{"compound": "orthorhombic Al2 Au1 In3 Sb6", "space_group": "Pmm2, #25", "system": "lattice parameters set to In₃GaAl₂Sb₆ values", "method": "HSE06", "calculated band gap [eV]": 0.00}
{"compound": "tetragonal Co9 Ni1 Ta2", "space_group": "P4/mmm, #123", "method": "EAM (force field)", "volume [Å³/atom]": 12.0}
{"compound": "hexagonal Ni1 Sn2 U2 Zn1", "space_group": "P6̄m2, #187", "system": "(0001) plane strained biaxially by +3%, remaining dimensions unchanged", "method": "SevenNet-l3i5 (machine-learned potential)", "energy relative to the unstrained cell [meV/atom]": 25.70, "mean in-plane stress, positive in tension [GPa]": 6.422}
{"compound": "Co4Cu5Ni", "space_group": "P2/m", "system": "-0.8% uniaxial strain along [100]", "method": "r²SCAN", "volume [Å³/atom]": 11.2}
{"compound": "Cu2ZnSiS4", "space_group": "Pc", "method": "PBEsol", "hole mass (harmonic mean over directions) [m_e]": 0.661}
{"compound": "hexagonal N1 Sc1 Sn1", "space_group": "P6̄m2, #187", "system": "under 10 GPa", "method": "LDA", "calculated band gap [eV]": 0.00}
{"compound": "monoclinic Ag1 Au1 C4 P4", "space_group": "P2/c, #13", "method": "optPBE-vdW", "remark": "doubtful: it includes the strain energy of another functional's geometry", "energy of formation [eV/atom]": 1.16}
{"compound": "triclinic ordered Zn₀.₅Mg₀.₅Se", "space_group": "P1, #1", "method": "HSE06", "energy relative to the Pmc21 order [meV/atom]": 1.856}